First-principles data

With DFT (r2SCAN), we obtain for tetragonal CaCu2GeS4 (space group I-42m) (remark: signs depend on the cell's orientation) a piezoelectric stress coefficient e14 of -0.32 C/m2 and a piezoelectric stress coefficient e36 of -0.81 C/m2.

Calculations on cubic GeO5Sr3 (space group P-43m) with DFT (r2SCAN) (remark: signs depend on the cell's orientation) yield a piezoelectric stress coefficient e14 of 0.73 C/m2.

Calculations on MgAl2Te2Se2 (space group P1) with r2SCAN+rVV10 and r2SCAN (remark: signs depend on the cell's orientation) yield a piezoelectric stress coefficient e11 of 0.03 C/m2, a piezoelectric stress coefficient e12 of 0.03 C/m2, a piezoelectric stress coefficient e13 of 0.05 C/m2, a piezoelectric stress coefficient e14 of -0.13 C/m2, a piezoelectric stress coefficient e15 of -0.02 C/m2 and a piezoelectric stress coefficient e16 of 0.00 C/m2.

With r2SCAN+rVV10 and r2SCAN, we obtain for monoclinic Ag2BaS2Se2Sn (space group C2) (remark: signs depend on the cell's orientation) a piezoelectric stress coefficient e34 of 0.07 C/m2 and a piezoelectric stress coefficient e36 of -0.04 C/m2.

Calculations on monoclinic Lu2Ti2O7 (lutetium titanate) (space group P21) with DFT (r2SCAN) (remark: signs depend on the cell's orientation) yield a piezoelectric stress coefficient e14 of 0.05 C/m2, a piezoelectric stress coefficient e16 of -0.14 C/m2, a piezoelectric stress coefficient e21 of -0.07 C/m2, a piezoelectric stress coefficient e22 of -1.26 C/m2, a piezoelectric stress coefficient e23 of -0.44 C/m2 and a piezoelectric stress coefficient e25 of 0.04 C/m2.

With r2SCAN+U and HSE06, we obtain for rhombohedral BiNi2O6Sc (space group R3) (remark: signs depend on the cell's orientation) a piezoelectric stress coefficient e11 of -0.02 C/m2, a piezoelectric stress coefficient e14 of -0.04 C/m2, a piezoelectric stress coefficient e15 of -0.31 C/m2, a piezoelectric stress coefficient e22 of -0.21 C/m2, a piezoelectric stress coefficient e31 of 0.21 C/m2 and a piezoelectric stress coefficient e33 of 0.72 C/m2.

Calculations on orthorhombic O6SSb2 (space group P21212) with r2SCAN+rVV10 and r2SCAN (remark: signs depend on the cell's orientation) yield a piezoelectric stress coefficient e14 of 0.04 C/m2, a piezoelectric stress coefficient e25 of -0.27 C/m2 and a piezoelectric stress coefficient e36 of -0.26 C/m2.

With r2SCAN+rVV10 and r2SCAN, we obtain for K3BiS3 (space group P213) (remark: signs depend on the cell's orientation) a piezoelectric stress coefficient e14 of 0.04 C/m2.